First-principles data

With mBEEF, we obtain for the (0 0 1) perovskite CaNbO₃ surface (t_film = 10.9 Å) a near-Fermi-level density of states (DOS, window half-width ≈ 0.2 eV) of 0.350 states/eV per atom.
Calculations on AlGa₃P₂Sb₂ (R3m) with DFT-PBEsol yield a near-Fermi-level density of states (DOS, window half-width ≈ 0.2 eV) of 0.040 states/eV per atom, a G_Hill of 35.91 GPa, a Hill Young's modulus EH of 90.50 GPa, a C11 of 112.5 GPa, a C12 of 38.63 GPa and a C13 of 32.64 GPa.
With DFT-PBEsol, we obtain for the (101̄1) Al₆CuLa₂Si₄ surface (R3̄m) (t_film = 10.8 Å) a near-Fermi-level density of states (DOS, window half-width ≈ 0.2 eV) of 0.351 states/eV per atom.
With DFT-PBEsol, we obtain for the (1 0 0) IrPtSi₂Y surface (P4/nmm) (t_film = 6.1 Å) a near-Fermi-level density of states (DOS, window half-width ≈ 0.2 eV) of 0.832 states/eV per atom.
With DFT-HSE06, we obtain for CuGe₂LaRh (I4̄m2) a near-Fermi-level density of states (DOS, window half-width ≈ 0.2 eV) of 0.513 states/eV per atom.
With DFT-PBEsol, we obtain for the (112̄0) HfOZr surface (P3m1) (t_film = 6.5 Å) a near-Fermi-level density of states (DOS, window half-width ≈ 0.2 eV) of 0.785 states/eV per atom.
Calculations on As₂MnSc₆ (P6̄2m) with r2SCAN+rVV10 yield a near-Fermi-level density of states (DOS, window half-width ≈ 0.2 eV) of 0.657 states/eV per atom.
Calculations on a (001) surface slab of Ag₈Y₃ (t_film ≈ 11 Å, surface ∥ parent {210}_cubic, outermost Ag → Li) with DFT-PBEsol yield a near-Fermi-level density of states (DOS, window half-width ≈ 0.2 eV) of 0.564 states/eV per atom.